Cu2NiPt (P4/mmm), same cell size and shape as Cu2NiCo
functional: PBEsol+SOC
remark: doubtful: the average over energy may be far from the value at the Fermi level itself, and can even change the other way
density of states within about 0.2 eV of the Fermi energy: 0.938 states/eV per atom

Ta3Pd (Cmmm)
functional: GGA-PBEsol
density of states within about 0.2 eV of the Fermi energy: 0.929 states/eV per atom
avg. Fermi velocity vF: 4.151 10⁵ m/s
G_VRH: 66.49 GPa
Young's modulus E in the Hill approximation: 180.7 GPa
Drude ħω_p (rms average over x, y and z): 5.797 eV
directionally averaged resistivity–mean free path product: 7.894 10⁻¹⁶ Ω m²

CuNiSi2Ti (I-4m2)
functional: WC
density of states within about 0.2 eV of the Fermi energy: 0.382 states/eV per atom

InPtRh2 (P4/mmm)
functional: r2SCAN+SOC
density of states within about 0.2 eV of the Fermi energy: 0.741 states/eV per atom
avg. Fermi velocity vF: 4.146 10⁵ m/s

LaAuGa6 (P4/mmm), at 10 GPa
functional: HSE
density of states within about 0.2 eV of the Fermi energy: 0.180 states/eV per atom

1T-TiSe2 (P-3m1), +3.6% uniaxial strain along [11-20], other dimensions held
functional: r²SCAN
density of states within about 0.2 eV of the Fermi energy: 0.213 states/eV per atom
avg. Fermi velocity vF: 2.778 10⁵ m/s

rock-salt HfN (Fm-3m)
functional: HISS+SOC
density of states within about 0.2 eV of the Fermi energy: 0.248 states/eV per atom
avg. Fermi velocity vF: 12.79 10⁵ m/s

As5B2In3 (I-4m2)
functional: GGA-PBEsol
density of states within about 0.2 eV of the Fermi energy: 0.090 states/eV per atom
G_VRH: 33.54 GPa
Young's modulus E in the Hill approximation: 87.59 GPa
C11: 112.9 GPa
C12: 50.32 GPa
C13: 55.89 GPa

Au2HgGeTe4 (I-42m), +1% uniaxial strain along [100]
functional: r²SCAN
density of states within about 0.2 eV of the Fermi energy: 0.107 states/eV per atom
energy relative to the unstrained structure: 0.267 meV per atom
axial stress under uniaxial loading (tensile positive): 0.267 GPa

Cu3Au-type MnNi3, under biaxial strain of -1.6% in the (001) plane
functional: LDA
density of states within about 0.2 eV of the Fermi energy: 1.349 states/eV per atom
avg. Fermi velocity vF: 2.081 10⁵ m/s
degree of spin polarisation around EF: 20.71 %
largest local magnetic moment (spin contribution): 2.853 μ_B
experimental value: unstrained MnNi3 (Pm-3m): ordered moment = 3.18 μB (for Mn, ordered alloy, average Mn moment)

Ag4PdRh (Pmmm)
functional: HSE
density of states within about 0.2 eV of the Fermi energy: 0.291 states/eV per atom
degree of spin polarisation around EF: -30.83 %
G_VRH: 38.99 GPa
Young's modulus E in the Hill approximation: 105.1 GPa
largest local magnetic moment (spin contribution): 0.990 μ_B
ν (Hill average): 0.347

Nb2Ni (I4/mcm)
functional: LDA
density of states within about 0.2 eV of the Fermi energy: 1.214 states/eV per atom